Calculated properties

## orthorhombic Ti5Ta2Nb in Fmm2, #42
r2SCAN meta-GGA results
electric field gradient Vzz at Ta: 14.2 ×10²¹ V/m²
(Vxx − Vyy)/Vzz at the Ta site: 0.59
size of the Ta NMR quadrupolar coupling CQ: 1086 MHz
frequency of the uppermost Ta NQR line: 224 MHz
electric field gradient Vzz at Nb: -5.18 ×10²¹ V/m²
(Vxx − Vyy)/Vzz at the Nb site: 0.95

## hexagonal Y3Cu2In3 in P-62m, #189
r2SCAN meta-GGA results
electric field gradient Vzz at In: -9.83 ×10²¹ V/m²
(Vxx − Vyy)/Vzz at the In site: 0.09
size of the In NMR quadrupolar coupling CQ: 183 MHz
frequency of the uppermost In NQR line: 30.6 MHz

## orthorhombic SrNp2F11 in Ibam, #72
r2SCAN+U results
electric field gradient Vzz at Sr: 3.19 ×10²¹ V/m²
(Vxx − Vyy)/Vzz at the Sr site: 0.44
size of the Sr NMR quadrupolar coupling CQ: 23.6 MHz
frequency of the uppermost Sr NQR line: 3.86 MHz

## VPd8Cu2 in C2/m
r2SCAN meta-GGA results
electric field gradient Vzz at V: 2.02 ×10²¹ V/m²
(Vxx − Vyy)/Vzz at the V site: 0.26
size of the V NMR quadrupolar coupling CQ: 2.54 MHz
frequency of the uppermost V NQR line: 0.541 MHz
electric field gradient Vzz at Cu: 0.55 ×10²¹ V/m²
(Vxx − Vyy)/Vzz at the Cu site: 0.79

## tetragonal Y2Co3NiAs4 in P-4m2, #115
r2SCAN meta-GGA results
electric field gradient Vzz at Y: -0.28 ×10²¹ V/m²
(Vxx − Vyy)/Vzz at the Y site: 0.06
electric field gradient Vzz at Ni: -3.25 ×10²¹ V/m²
(Vxx − Vyy)/Vzz at the Ni site: 0.00
size of the Ni NMR quadrupolar coupling CQ: 12.7 MHz
frequency of the uppermost Ni NQR line: 6.36 MHz

## tetragonal Cs2MgGeTe4 in I-42m, #121
r2SCAN+rVV10 results
electric field gradient Vzz at Cs: 9.59 ×10²¹ V/m²
(Vxx − Vyy)/Vzz at the Cs site: 0.36
size of the Cs NMR quadrupolar coupling CQ: 0.795 MHz
frequency of the uppermost Cs NQR line: 0.168 MHz
electric field gradient Vzz at Mg: -0.77 ×10²¹ V/m²
(Vxx − Vyy)/Vzz at the Mg site: 0.00

## orthorhombic Zr2Ir5Sn in Pbam, #55
r2SCAN meta-GGA results
electric field gradient Vzz at Zr: -2.93 ×10²¹ V/m²
(Vxx − Vyy)/Vzz at the Zr site: 0.18
size of the Zr NMR quadrupolar coupling CQ: 12.5 MHz
frequency of the uppermost Zr NQR line: 3.72 MHz
electric field gradient Vzz at Sn: -5.70 ×10²¹ V/m²
(Vxx − Vyy)/Vzz at the Sn site: 0.71

## monoclinic ScTe3 in P2_1/m, #11
r2SCAN+rVV10 results
electric field gradient Vzz at Sc: -1.38 ×10²¹ V/m²
(Vxx − Vyy)/Vzz at the Sc site: 0.96
size of the Sc NMR quadrupolar coupling CQ: 7.35 MHz
frequency of the uppermost Sc NQR line: 1.42 MHz

## FrVCl3 in P63/mmc
r2SCAN+U+rVV10 results
electric field gradient Vzz at Cl: -6.25 ×10²¹ V/m²
(Vxx − Vyy)/Vzz at the Cl site: 0.47
size of the Cl NMR quadrupolar coupling CQ: 12.3 MHz
frequency of the uppermost Cl NQR line: 6.39 MHz

## rhombohedral CaMg2Pd2Sn2 in R-3m, #166
r2SCAN meta-GGA results
electric field gradient Vzz at Ca: 0.15 ×10²¹ V/m²
(Vxx − Vyy)/Vzz at the Ca site: 0.00
size of the Ca NMR quadrupolar coupling CQ: 0.153 MHz
frequency of the uppermost Ca NQR line: 0.033 MHz
electric field gradient Vzz at Mg: 0.90 ×10²¹ V/m²
(Vxx − Vyy)/Vzz at the Mg site: 0.00

## monoclinic C14H10AgN5O3S2 in P2/c, #13
r2SCAN+rVV10 results
electric field gradient Vzz at Ag: -19.9 ×10²¹ V/m²
(Vxx − Vyy)/Vzz at the Ag site: 0.62
electric field gradient Vzz at S: 17.6 ×10²¹ V/m²
(Vxx − Vyy)/Vzz at the S site: 0.80
size of the S NMR quadrupolar coupling CQ: 29.6 MHz
frequency of the uppermost S NQR line: 16.3 MHz

## monoclinic TlBiHg2Br4 in Cm, #8
r2SCAN+rVV10 results
electric field gradient Vzz at Tl: -12.4 ×10²¹ V/m²
(Vxx − Vyy)/Vzz at the Tl site: 0.36
electric field gradient Vzz at Bi: 34.6 ×10²¹ V/m²
(Vxx − Vyy)/Vzz at the Bi site: 0.47
size of the Bi NMR quadrupolar coupling CQ: 353 MHz
frequency of the uppermost Bi NQR line: 57.8 MHz